{"compound": "ZrTaSi₄", "space_group": "Pmma", "method": "r²SCAN", "remark": "doubtful: it includes the strain energy of another functional's geometry", "formation enthalpy [eV/atom]": -0.43}
{"compound": "fluorite-type cobalt disilicide", "method": "PET-OMat-S (machine-learned potential)", "remark": "without LO-TO splitting", "highest phonon wavenumber at q = 0 (without LO–TO splitting) [cm⁻¹]": 342}
{"compound": "WVN₂", "space_group": "Pmm2", "method": "r²SCAN", "electronic density of states near the Fermi level (within about 0.2 eV) [states/eV per atom]": 0.476, "mean Fermi speed [10⁵ m/s]": 4.031}
{"compound": "Al3P2As", "space_group": "P3m1", "system": "-0.8% biaxial strain in the (0001) plane", "method": "PW91", "strain energy [meV per atom]": 1.532, "mean in-plane stress (negative in compression) [GPa]": -1.426}